DFT results

crystal	symmetry	method	mean atomic volume [Å^3/atom]
zinc-blende SnC	F-43m	MACE-MPA-0 (machine-learned potential)	16.1
orthorhombic NiCu	Pmma, orthorhombic	MACE-MPA-0 (machine-learned potential)	11.4